RbLi2BiBr3Cl3 (P1)
functional: DFT (PBEsol)
bulk modulus B0: 13 GPa

La4Ru4SiGe3 (No. 107)
functional: DFT (PBEsol)
bulk modulus B0: 79 GPa

Ni2PdSi2 (No. 127)
functional: DFT (PBEsol)
bulk modulus B0: 207 GPa

InGaSb (No. 194)
functional: DFT (PBEsol)
bulk modulus B0: 52 GPa

Na2Mg2AsSb (P4mm)
functional: DFT (PBEsol)
bulk modulus B0: 32 GPa

CaPdAuZn (No. 160)
functional: DFT (PBEsol)
bulk modulus B0: 59 GPa

BeHgCdSe3 (No. 44)
functional: DFT (PBEsol)
bulk modulus B0: 59 GPa

LaAu3B (No. 221)
functional: PET-OMAD-S (machine-learned potential)
bulk modulus B0: 116 GPa

K5H4Br (No. 71)
functional: PET-MAD-S 1.6+D3(BJ) (machine-learned potential)
bulk modulus B0: 15 GPa

Sr2TeI2 (No. 166)
functional: rVV10
bulk modulus B0: 19 GPa

Co2SbAsSe2 (No. 4)
functional: PET-MAD-S 1.6 (machine-learned potential)
bulk modulus B0: 117 GPa

CaLaAsS (R3m)
functional: PET-OMAD-S (machine-learned potential)
bulk modulus B0: 61 GPa